Calculated properties

BCo₆Ga₂ (P6̄2m); MVS; calculated energy band gap: 0.00 eV
SSeV (Pm), on the lattice of TaSeS; HSE06+D3(BJ); calculated energy band gap: 0.00 eV